[the Boltzmann equation for a metal (on r²SCAN's electron-phonon coupling, with PBEsol's spin-orbit correction)] Zr₄WN₄ (I4/m, #87): electronic mean free path ℓ at T = 300 K from r²SCAN, with any spin–orbit coupling correction included = 7.8 nm, resistivity due to phonon scattering at 300 K, calculated with the r2SCAN functional and any correction for spin-orbit interaction = 32.85 μΩ·cm, r2SCAN square-wire resistivity ρ (w = 8 nm, T = 300 K, any SOC correction included) = 45.8 μΩ·cm, electron Drude lifetime τD at T = 300 K from r2SCAN, with spin–orbit correction if any = 10.6 fs, ρ_max/ρ_min over crystal directions = 2.27, lowest principal resistivity ρ_min at 300 K (phonon scattering only) = 26.73 μΩ·cm
[phonons alone in r²SCAN, at 300 K] L12-ordered Cu₃Ag: electronic mean free path ℓ at T = 300 K from r²SCAN, with any spin–orbit coupling correction included = 32.4 nm, resistivity due to phonon scattering at 300 K, calculated with the r2SCAN functional and any correction for spin-orbit interaction = 2.52 μΩ·cm
[phonons alone in r²SCAN, at 300 K] Y₂SiSe (Cmcm, #63): electronic mean free path ℓ at T = 300 K from r²SCAN, with any spin–orbit coupling correction included = 7.0 nm, phonon-limited electrical resistivity at 300 K = 38.29 μΩ·cm
[phonons alone in r²SCAN, at 300 K] MgCu₂ (Fd-3m, #227): electronic mean free path ℓ at T = 300 K from r²SCAN, with any spin–orbit coupling correction included = 18.6 nm, phonon-limited electrical resistivity at 300 K = 4.67 μΩ·cm; vs measured: resistivity = 5.24 μΩ cm (298 K, printed as conductivity)
[the Boltzmann equation for a metal (on r²SCAN's electron-phonon coupling, with PBEsol's spin-orbit correction)] η-Hf3N2 (R-3m): electronic mean free path ℓ at T = 300 K from r²SCAN, with any spin–orbit coupling correction included = 7.2 nm, phonon-limited electrical resistivity at 300 K = 30.23 μΩ·cm, r2SCAN square-wire resistivity ρ (w = 8 nm, T = 300 K, any SOC correction included) = 39.0 μΩ·cm, electron Drude lifetime τD at T = 300 K from r2SCAN, with spin–orbit correction if any = 13.3 fs, resistivity anisotropy ρ_max/ρ_min (r2SCAN, with any spin-orbit correction) = 1.77, r2SCAN electron-phonon resistivity at 300 K in the lowest-resistivity direction, including any SOC correction = 21.49 μΩ·cm
[phonons alone in r²SCAN, at 300 K] Zr4N (Cmce): electronic mean free path ℓ at T = 300 K from r²SCAN, with any spin–orbit coupling correction included = 5.8 nm, resistivity due to phonon scattering at 300 K, calculated with the r2SCAN functional and any correction for spin-orbit interaction = 52.21 μΩ·cm
[the Boltzmann equation for a metal (on r²SCAN's electron-phonon coupling, with PBEsol's spin-orbit correction)] Hf₂Si (I4/mcm, #140): electronic mean free path ℓ at T = 300 K from r²SCAN, with any spin–orbit coupling correction included = 10.1 nm, resistivity due to phonon scattering at 300 K, calculated with the r2SCAN functional and any correction for spin-orbit interaction = 24.38 μΩ·cm, r2SCAN square-wire resistivity ρ (w = 8 nm, T = 300 K, any SOC correction included) = 23.0 μΩ·cm, electron Drude lifetime τD at T = 300 K from r2SCAN, with spin–orbit correction if any = 16.6 fs, ρ_max/ρ_min over crystal directions = 2.39, lowest principal resistivity ρ_min at 300 K (phonon scattering only) = 14.94 μΩ·cm
[phonons alone in r²SCAN, at 300 K] Ni3N (P6322): electronic mean free path ℓ at T = 300 K from r²SCAN, with any spin–orbit coupling correction included = 6.1 nm, resistivity due to phonon scattering at 300 K, calculated with the r2SCAN functional and any correction for spin-orbit interaction = 28.67 μΩ·cm
[phonons alone in r²SCAN, at 300 K] Sr₄Zn₃Ge (Pmm2, #25): electronic mean free path ℓ at T = 300 K from r²SCAN, with any spin–orbit coupling correction included = 4.9 nm, phonon-limited electrical resistivity at 300 K = 60.89 μΩ·cm
[phonons alone in r²SCAN, at 300 K] B1 YS: electronic mean free path ℓ at T = 300 K from r²SCAN, with any spin–orbit coupling correction included = 4.3 nm, resistivity due to phonon scattering at 300 K, calculated with the r2SCAN functional and any correction for spin-orbit interaction = 23.49 μΩ·cm
[the Boltzmann equation for a metal (on r²SCAN's electron-phonon coupling, with PBEsol's spin-orbit correction)] La4GeTe3 (Cmmm): electronic mean free path ℓ at T = 300 K from r²SCAN, with any spin–orbit coupling correction included = 7.9 nm, resistivity due to phonon scattering at 300 K, calculated with the r2SCAN functional and any correction for spin-orbit interaction = 37.05 μΩ·cm, r2SCAN square-wire resistivity ρ (w = 8 nm, T = 300 K, any SOC correction included) = 58.2 μΩ·cm, electron Drude lifetime τD at T = 300 K from r2SCAN, with spin–orbit correction if any = 14.0 fs, resistivity anisotropy ρ_max/ρ_min (r2SCAN, with any spin-orbit correction) = 1.06, r2SCAN electron-phonon resistivity at 300 K in the lowest-resistivity direction, including any SOC correction = 35.97 μΩ·cm
[the Boltzmann equation for a metal (on r²SCAN's electron-phonon coupling, with PBEsol's spin-orbit correction)] WMoC₂ (Pmm2, #25): electronic mean free path ℓ at T = 300 K from r²SCAN, with any spin–orbit coupling correction included = 21.4 nm, phonon-limited electrical resistivity at 300 K = 11.64 μΩ·cm, r2SCAN square-wire resistivity ρ (w = 8 nm, T = 300 K, any SOC correction included) = 31.4 μΩ·cm, electron Drude lifetime τD at T = 300 K from r2SCAN, with spin–orbit correction if any = 34.4 fs, resistivity anisotropy ρ_max/ρ_min (r2SCAN, with any spin-orbit correction) = 1.16, r2SCAN electron-phonon resistivity at 300 K in the lowest-resistivity direction, including any SOC correction = 10.95 μΩ·cm